| Formula | Space group | Case | Functional | Remark | Result |
|---|---|---|---|---|---|
| adsorbate-free Ru (0001) facet | - | C atom (in C6H14N; bonded to 3 H and C; one of 4 alike) of the adsorbed product of the step SiH3(NiPr2) → SiH3* + NiPr2*, surface coverage 0.99 nm⁻² | r²SCAN+rVV10 | the product may have lower forms | interatomic distance between bonded C and H atoms 1.09 Å; C-C bond distance 1.53 Å; z coordinate relative to the highest non-hydrogen atom of the slab without adsorbate 4.1 Å |
| [AuCl2(H2O)2]⁺ in aqueous solution | - | square-planar coordination, spin singlet | B3LYP-D4/C-PCM with no outer waters | - | bond distance between Au and Cl 2.269 Å; Au–O(water) bond distance 2.090 Å |
| bare (110) face of tungsten | - | reaction Hf(NEtMe)4 → Hf(NEtMe)3* + NEtMe* (Hf(NEtMe)4 = tetrakis(ethylmethylamido)hafnium) at a full inhibitor layer of ethanol (bound by EtOH → C2H5O* + ½ H2; 6.7 per nm²), less one molecule per cell,, slab cell with a surface area of 1.48 nm² | r²SCAN+rVV10 | not checked against measurements; a product has no bond to the surface, and might desorb; the reference layer relaxed to a lower form | reaction energy to the adsorbed products, relative to the separated reactants 1.44 eV |
| a-SiO2 slab with 4.1 surface OH per nm² | - | pentakis(dimethylamido)tantalum adsorbed on a full inhibitor layer of (dimethylamino)trimethylsilane (bound by SiMe3(NMe2) + H* → SiC3H9* + C2H7N; 2.8 per nm²), less one molecule per cell,, supercell area 1.45 nm², p_gas = 10 Pa | transition-state theory on HSE06-D3(BJ)//r²SCAN+rVV10 | not checked against measurements; one patch of a glass that a learned potential made; the slab has a lower form; with estimated vibrations | log10(equilibrium coverage) of the molecularly adsorbed species at 250 °C, as a fraction of sites and with reactions neglected -9.0 |
| amorphous phase of InGaZnO4 (270 K/ps quench) | - | Zn atom (bonded to 4 O and 1 H; to 4 O without the defect; 1.71 Å from the defect) at interstitial H (charge -1; as H on metal; nearest metals Zn at 1.7 Å, Zn at 1.7 Å, Zn at 2.4 Å, Zn at 2.5 Å and Zn at 3.0 Å) | DFT-r2SCAN | not checked against measurements; a learned potential made the glass; usually not the lowest form at this charge; without the cell's charged background, about 0.2 eV higher per unit of positive charge; with the core hole its sign may differ | ΔEB(Zn 1s, initial state) with respect to the pristine-film Zn average -0.03 eV; initial-state Zn 1s core-level binding energy shift relative to the same atom in the defect-free structure 0.19 eV |
| amorphous phase of In-Ga-Zn-O with 5:1:3 cation stoichiometry | - | O atom (bonded to 2 In and 2 Zn; to 3 In and 2 Zn without the defect; 2.65 Å from the defect) at an O vacancy holding one H (charge +1; as H on metal; the missing O was bonded to 3 In and 1 Zn; nearest metals In at 2.0 Å, In at 2.4 Å, In at 2.5 Å, Zn at 2.9 Å and In at 3.4 Å) | HSE06 on r²SCAN geometries | such values missed their lab check; a learned potential made the glass; the structure isn't a minimum in HSE06 | ¹⁷O quadrupolar coupling constant C_Q -2.02 MHz |
| 2H-AlN | - | germanium on the aluminum site (GeAl), defect charge of -1 | DFT-r2SCAN | such values missed their lab check | initial-state chemical shift of the N 1s binding energy with respect to the defect-free host, averaged over 3 atoms located 2.0 Å from the center of the defect -0.32 eV; N 1s XPS binding energy shift from the pristine host (initial-state approximation, one atom 2.7 Å away from the defect center) -1.92 eV; initial-state chemical shift of the N 1s binding energy with respect to the defect-free host, averaged over 2 atoms located 4.8 Å from the center of the defect -0.96 eV; N 1s XPS binding energy shift from the pristine host (initial-state approximation, one atom 4.9 Å away from the defect center) -0.96 eV |
| single In_Al defect 1.1 Å beneath the Al-terminated Al3Ta(110) surface | - | - | rev-vdW-DF2 | this method missed its lab check on pure metals | substitution energy of In for Al (In referenced to gas-phase InH3 minus 3/2 H2, Al to solid Al) -1.31 eV; ΔE_seg (this site minus the equivalent site at 4.0 Å depth) -0.45 eV |
| magnesium-doped ZrO2 in the polar Pca2_1 phase, Mg on 3.12% of cation sites with compensating V_O on 1.56% of O sites | - | biaxially strained (-2%) (001) film, single Zr31MgO63 SQS, coherent polarization reversal by exchange of the polar and nonpolar spacer layers | HSE06 on r²SCAN+rVV10 geometries | - | calculated E_gap (at the transition state) 5.34 eV |
| amorphous Ga-Zn oxide (Ga:Zn = 5:1) | - | 102 O atoms, defect-free, quenched sample 1 | LAK on r²SCAN geometries | such values missed their lab check; a learned potential made the glass | overall mean magnitude of the ¹⁷O NMR quadrupolar coupling C_Q 4.51 MHz; mean oxygen-17 quadrupolar coupling magnitude C_Q for the 80 atoms with 3 metal nearest neighbours 5.01 MHz; mean oxygen-17 quadrupolar coupling magnitude C_Q for the 20 atoms with 4 metal nearest neighbours 2.45 MHz |
| gas-phase reaction MoO2HF → MoO2 + HF | - | - | ωB97M-V | the program warned about an electronic state | magnitude of the imaginary frequency at the transition state 742 1/cm; length of the Mo-H bond being cleaved at the first-order saddle point 1.923 Å; length of the Mo-F bond being cleaved at the first-order saddle point 2.106 Å; internuclear distance of the partially formed F-H bond in the activated complex 1.082 Å |
| a-HfO2 slab with 6.7 surface OH per nm² | - | (cyclopentadienyl)tris(dimethylamido)hafnium adsorbed on a full inhibitor layer of benzenethiol (bound by PhSH + OH* → C6H5S* + H2O; 4.2 per nm²), slab cell with a surface area of 1.19 nm² | optB88-vdW//r²SCAN+rVV10 | not checked against measurements; one patch of a glass that a learned potential made | adsorption energy for molecular (undissociated) adsorption, negative if favourable -1.06 eV |
| SiO2 on Si3N4 | - | O atom (bonded to 2 Si at 1.61 Å with an angle of 143°; 5.2 Å into the amorphous SiO2 from the interface) in a stack | r²SCAN ΔSCF on HSE06 geometries | atoms' shifts narrowly missed their lab check; one small model of the interface | O 1s binding energy shift relative to the average inside the amorphous SiO2 -0.10 eV |
| H-passivated Ge(001) (2×1) in which the first atom's dimer partner is one P atom | - | reaction H* + H* → H2(g) (recombinative desorption) at neighbouring atoms of two dimers in one row (Ge-H and Ge-H), P left uncapped by H, simulation cell 2.56 nm² in area | transition-state theory on rev-vdW-DF2//r²SCAN+rVV10 | r2SCAN+rVV10 missed its lab check on barriers | log10 of the rate coefficient for crossing the barrier, in s⁻¹, at 300 °C 2.1; log10 of the rate coefficient for crossing the barrier, in s⁻¹, at 400 °C 3.7; log10 of the rate coefficient for crossing the barrier, in s⁻¹, at 500 °C 5.0 |
| the reaction Rh(CH2CHCH2)(CO)2* + H* → Rh(CO)2* + CH3CHCH2* on Si-terminated MnP-type RhSi(011) (axes b < a < c) | - | - | harmonic transition-state theory on RPBE//rev-vdW-DF2 | only an estimate, as no saddle converged | log₁₀(k1/s⁻¹), forward step, per site with θ = 1 for each adsorbed reactant, T = 200 °C 10.5; log₁₀(k1/s⁻¹), forward step, per site with θ = 1 for each adsorbed reactant, T = 300 °C 11.1; log₁₀(k1/s⁻¹), forward step, per site with θ = 1 for each adsorbed reactant, T = 400 °C 11.4; log10 of the reverse reaction rate per site in s⁻¹ at unit coverages and 300 °C 2.6 |
| hydrogenated amorphous SiC with 42 atomic percent hydrogen (simulated as Si40C44H60) | - | one Cl2 molecule, at rest in the lowest-energy site of one cell, centered 2.67 Å from the nearest atom of the pristine glass, shortest contact Cl–H 2.07 Å | r²SCAN+rVV10 | the glass is a bond-switching model; for the intact gas, which may also react with the glass | QTAIM charge of the molecule -0.17 e; bond length of the molecule 2.050 Å; displacement of the most displaced atom of the amorphous host 0.19 Å; strain energy E_strain of the host glass 0.06 eV |
| interstitial F in a stack of orthorhombic Hf0.5Zr0.5O2 between TiN(111) electrodes with 5.6 more O per nm² | - | 2.1 Å from the electrode's outer plane at interface 2, 6.3×10¹³ per cm² | LAK | one site in one model; the oxide holds a little charge at the Fermi level; only its sign was checked against measurements | shift of the metal/oxide barrier for electrons (positive toward higher effective work function) 0.14 eV |
| monoclinic Hf0.5Zr0.5O2, space group P21/c | - | in-plane lattice fixed to the polar phase's (001) plane at -3% biaxial strain, most stable orientation of this phase, one Hf16Zr16O64 special quasirandom structure | DFT-PBEsol | not checked against measurements | min(apc, bpc, cpc) 4.883 Å; intermediate axis length of the pseudocubic unit cell 5.085 Å; long-axis lattice parameter of the pseudocubic cell 5.403 Å |
| MnP-type NiSi | Pnma | (010) top surface, current in that plane and perpendicular to [100], single crystal with fully diffuse surfaces | r²SCAN + a Boltzmann size-effect model | not checked against measurements; its bulk resistivity comes from a calculation that missed its lab check | resistivity of a 5 nm wide square wire at 295 K 25.7 μΩ-cm; resistivity of a 10 nm wide square wire at 295 K 18.3 μΩ-cm; resistivity of a 20 nm wide square wire at 295 K 14.1 μΩ-cm |
| NH2/NH-terminated amorphous Si3N4 (4.3 NH2/nm², 4.3 NH/nm²) | - | reaction BuNH2 → C4H11N* (in which the surface's N-Si bond parts; BuNH2 = butylamine), supercell area 1.16 nm², p_gas = 10 Pa | transition-state theory on r²SCAN+rVV10 | this method missed its lab check on sticking probabilities; its edge-sharing tetrahedra may be unusually reactive; one patch of a glass that a learned potential made; the slab has a lower form | Arrhenius activation energy of the surface reaction starting from the adsorbed state at 250 °C 0.98 eV; log10 of the prefactor of the reaction from the adsorbed state in s⁻¹ at 250 °C 13.2; common logarithm of the forward reaction rate coefficient (per second, from the adsorbed state) at 250 °C 3.7; log10 of the site-normalized forward reaction rate in s⁻¹ at 250 °C, treating the reaction as irreversible -2.8 |
| N2O/(2×2)-O/Ir(111) with a quarter monolayer of fcc-site O | - | molecularly adsorbed at 0.98 per nm² | rev-vdW-DF2 | at best metastable, as a reacted form is lower in r2SCAN+rVV10 | shortest bond length between an N atom of the adsorbate and an Ir atom of the surface 2.00 Å |
| substitutional Bi on the Se site in freestanding 2H-MoSe2 monolayer | - | - | DFT-HSE06 | such sites, shapes and spins missed their lab check | net spin magnetic moment (q = -1) 0.0 μB; Bi–Mo bond length to the nearest neighbor (q = -1) 2.82 Å; Bi Bader charge, charge state -1 0.14 e |
| gaseous MoH2Cl⁺ | - | quintet, rearranged, cation of: chlorodihydridomolybdenum | ωB97X-D3(BJ) | - | zero-point vibrational energy 0.411 eV |
| an isolated pair of neutral Ru and Te atoms | - | lowest electronic state found, relative to the separate atoms | scalar-relativistic ωB97M-V | not checked against measurements | energy relative to the separated atoms at R = 0.8 Å 639.0 eV; energy relative to the separated atoms at R = 0.9 Å 403.2 eV; energy relative to the separated atoms at R = 1 Å 261.0 eV; energy relative to the separated atoms at R = 1.1 Å 170.6 eV; energy relative to the separated atoms at R = 1.2 Å 111.1 eV; energy relative to the separated atoms at R = 1.3 Å 71.98 eV |